DFT results

| Crystal | Space group | Case | Functional | Remark | Result | lab value |
|---|---|---|---|---|---|---|
| PtCoGe(11$\bar{2}$0) surface | P3m1 | thickness t = 4.0 Å | DFT-r2SCAN | - | theoretical band-gap energy 0.00 eV | - |
| SiC(010) surface | Cm | thickness t = 5.9 Å | non-SCC DFTB (tight binding) | - | E$_{surf}$ 0.51 J m-2 | SiC (hexagonal, P63mc): mean surface energy 3 J/m² |
| Ti$_{5}$GeSi$_{2}$ | Fmmm | - | DFT-r2SCAN | - | lattice parameter a 9.289 angstrom; unit-cell parameter b 9.289 angstrom; cell parameter along the c axis 11.49 angstrom | - |
| AlAsSe$_{3}$ | C2/m | neutral Al-site vacancy (V$_{Al}$), 30-site supercell, all Δμ = 0 relative to the elemental phases | rVV10 | - | energy of formation 2.85 eV | - |
| Ca$_{3}$V$_{2}$O$_{8}$ | R$\bar{3}$m | - | SevenNet-l3i5 (machine-learned potential) | - | volume 13.4 Å³/atom | - |
| Cs$_{2}$Pt$_{3}$Te$_{4}$(110) surface | Fmmm | thickness t = 12.1 Å | PET-OMAD-S+D3(BJ) (machine-learned potential) | - | E$_{surf}$ 0.90 J m-2 | - |
| Cr3Si4 | I4/mmm | - | MS-PBEl | - | mean density of states in a window of roughly ±0.4 eV centred on E$_{F}$ 0.361 states/eV per atom | - |
| Ag$_{5}$SnSe$_{6}$(010) surface | C2/m | thickness t = 5.8 Å | DFT-PBEsol | - | E$_{surf}$ 0.53 J m-2 | - |
| Ni2Sn3 | R-3c | - | DFT-PBEsol | - | volume 19.2 Å³/atom | - |
| V$_{3}$Mn$_{2}$Co | P4/mmm | - | DFT-r2SCAN | doubtful | mean density of states in a window of roughly ±0.4 eV centred on E$_{F}$ 0.854 states/eV per atom; spin polarization near the Fermi level 9.97 %; maximum local spin moment 2.414 Bohr magnetons | - |
| Sc$_{8}$Te$_{3}$Se$_{9}$ | C2 | - | MACE-MPA-0 (machine-learned potential) | - | polycrystalline shear modulus in the Voigt-Reuss-Hill approximation 29.71 GPa; Hill-averaged Young's modulus 70.72 GPa; maximum zone-centre phonon frequency ω$_{max}$ of the modelled cell 268.5 1/cm; ΔH$_{mix}$ relative to Sc$_{2}$Te$_{3}$ (Fddd) and Sc$_{2}$Se$_{3}$ (Fddd) 11.44 meV/atom; Poisson's ratio (Hill) 0.190; longitudinal sound velocity v$_{l}$ (polycrystalline) 4.088 km s⁻¹ | - |
| Sr$_{2}$CaIn$_{2}$As$_{4}$(110) surface | C2/m | thickness t = 8.1 Å | DFT-HSE06 | doubtful: it includes the strain energy of another functional's geometry | E$_{surf}$ 0.64 J m-2 | - |
| Zr$_{2}$IrPtSi$_{2}$ | Pmn2$_{1}$ | - | DFT-PBEsol | - | mean density of states in a window of roughly ±0.4 eV centred on E$_{F}$ 0.485 states/eV per atom; polycrystalline shear modulus in the Voigt-Reuss-Hill approximation 116.3 GPa; Hill-averaged Young's modulus 294.5 GPa; Poisson's ratio (Hill) 0.266; longitudinal sound velocity v$_{l}$ (polycrystalline) 5.787 km s⁻¹; polycrystalline transverse sound velocity 3.267 km s⁻¹ | - |
| trigonal CdRbSbBr6 | P312 | - | DFT-PBEsol | - | volume 37.3 Å³/atom | - |
| Ir$_{8}$Rh(100) surface | I4/mmm | thickness t = 4.1 Å | DFT-r2SCAN | - | ⟨d$_{NN}$⟩ 2.537 angstrom; film thickness (nucleus to nucleus) 2.494 angstrom; minimum interatomic distance 2.472 angstrom | - |
| Cs$_{2}$AuH$_{5}$ | I4mm | - | SevenNet-l3i5 (machine-learned potential) | - | heat of formation -0.10 eV per atom | - |
| CsBH$_{4}$(001) surface | F$\bar{4}$3m | thickness t = 14.4 Å | DFT (LDA) | - | theoretical band-gap energy 5.17 eV | - |
| UBi$_{2}$O$_{6}$(11$\bar{2}$0) surface | P$\bar{3}$m1 | thickness t = 3.9 Å | DFT-r2SCAN | - | E$_{surf}$ 0.27 J m-2 | - |
| NiF$_{3}$(11$\bar{2}$0) surface | R$\bar{3}$ | thickness t = 9.6 Å | HISS | - | maximum local spin moment 0.964 Bohr magnetons | - |
| SrIrNiSb$_{2}$ | - | (100) surface slab, thickness ≈ 11 Å, indices referred to the ordered cell, Rh substituted for the outermost Ir | DFT-PBEsol | - | mean density of states in a window of roughly ±0.2 eV centred on E$_{F}$ 0.655 states/eV per atom | - |
| Ru4Bi7Pb | Cm | - | DFT-HSE06 | doubtful: the cell and its end members may not have kept one structure | ΔH$_{mix}$ relative to RuBi$_{2}$ (Pnnm) and RuPb$_{2}$ (Pnnm) 30.31 meV/atom | - |
| Hf$_{4}$S$_{4}$Se$_{3}$Te | P3m1 | As-for-S substitution (As$_{S}$) (site 1 of 4), 1 in every 12 substituted | DFT (LDA) | - | mean density of states in a window of roughly ±0.4 eV centred on E$_{F}$ 0.190 states/eV per atom | - |
| MgHg2SSe2 | Cmc21 | (110) surface, 12.6 Å film | DFT-PBEsol | - | VBM depth below vacuum 5.71 eV | - |
| LiScI4 | C2/m | sheet, 1 layer | r2SCAN+D3(BJ) | - | VBM depth below vacuum 6.42 eV | - |